IPoY (Pmmn) by HSE06 -> calculated E_g 1.6 eV
Ag₇Se₂Te₂ (Cm) by r2SCAN -> formation energy per atom -0.1 eV/atom
Ca₃GaIn (Cmcm) by r2SCAN -> NN Ca–Ga separation 3.18 angstrom, NN Ca–In separation 3.20 angstrom
Mg₅Si₃ (P4/ncc) by r2SCAN -> resistivity–mean free path product along the worst axis 54.5 ×10⁻¹⁶ Ω m²
Cl₆MgPb₂ (P4₂/mnm) by r2SCAN shifted to the HSE06 gap + spin-orbit coupling -> direct-transition absorption onset at α = 1 × 10⁴ cm⁻¹ 3.93 eV, calculated absorption onset relative to the band gap 0.10 eV, direct-transition absorption onset at α = 10 × 10⁴ cm⁻¹ 4.16 eV, optical absorption coefficient for vertical transitions at a wavelength of 589 nm 0.00 per μm, ideal solar cell efficiency for a 0.5 μm thick absorber with direct absorption only 0.1 %
Ag₅La₂Zn₁₂ (R-3m) by r2SCAN -> average Bader volume per La atom 22.8 Å³, average Bader volume per Ag atom 18.4 Å³, average Bader volume per Zn atom 16.2 Å³
MgNi₃P₄Rh₃ (P-6m2) by r2SCAN -> elastic constant C11 310 GPa, elastic constant C12 159 GPa, elastic constant C13 157 GPa, elastic constant C33 266 GPa, elastic constant C44 55.0 GPa
RuTa₄W₃ (Pmmm) by r2SCAN -> formation energy per atom -0.2 eV/atom